Simulation summary

Calculations on a defect pair of Na on the Mg site and Ti on the Mg site (Na_Mg–Ti_Mg) in magnesium monoxide (charge -1, spin 1, about C2v symmetry, nucleus: Ti with 6 O at 2.13 to 2.20 Å, part of the defect and with the most spin) with r2SCAN on HSE06 geometries (remark: transition-metal guests' couplings missed their lab check; the orbital term is left out, and may be large; in a test radical the isotropic part was over 25% off the all-electron value) yield an axial component of the ⁴⁷Ti hyperfine tensor, (A∥ − a_iso)/2 of -7.24 MHz.
With DFT-HSE06, we obtain for a defect pair of Ti on the Hf site and H at an interstitial site (Ti_Hf–H_i) in o-hafnium(IV) oxide in #29 (charge +2, spin 1/2, about C1 symmetry, nucleus: Ti with 7 O at 1.89 to 2.43 Å and 1 H at 2.33 Å, part of the defect, 2.07 Å from the atom with the most spin) (remark: transition-metal guests' couplings missed their lab check; the electron may be partly the host's own; the orbital term is left out, and may be large) an axial component of the ⁴⁷Ti hyperfine tensor, (A∥ − a_iso)/2 of 0.24 MHz.